DFT results

When chalcopyrite cadmium silicon arsenide is calculated with AM05, the mean atomic volume is 23.9 Å^3/atom.
When B₂O₆SnZr [R3̄] is calculated with MACE-MPA-0 (machine-learned potential), the mean atomic volume is 12.6 Å^3/atom.
We ran r2SCAN+D3(BJ)-ATM on intermetallic Al₃Mo₂Cu [P4/mmm] (+2% (001) biaxial strain) and found that its mean atomic volume is 15.0 Å^3/atom.
We ran AM05 on PbSnS3 [P4/mbm] and found that its mean atomic volume is 23.9 Å^3/atom.